Zn segregant at the O-terminated Cu(111)/SiO₂(0001) coincidence interface (SiO₂ as α-quartz), one solute atom per 0.66 nm², matched at 4:1 surface cells, rotated by 0°, SiO2 strained by 2.8% and 2.8%; RPBE (remark: the same calculation in r2SCAN missed its lab check; an idealized interface, with no sites tried inside the SiO2; the conductor would break within itself first; the bare oxygen-rich face may have a lower form); solute-induced change in the work of separation per solute atom in the Rice-Wang model, solute on the Cu side after fracture (negative = embrittling) -0.20 eV
substitutional Sb on an Si site at the coincidence interface between tetragonal MoSi₂(110) and Ru(0001), one solute atom per 1.24 nm², matched at 7:19 surface cells, rotated by 4.2°, Ru strained by 1.6% and 1.3%; RPBE (remark: the same calculation in r2SCAN missed its lab check; an idealized interface, with no sites tried inside the Ru; the conductor would break within itself first); effect of solute on work of separation, per solute atom, Rice-Wang (positive = cohesion-enhancing, negative = embrittling), MoSi₂-side fracture surface carrying the solute -2.06 eV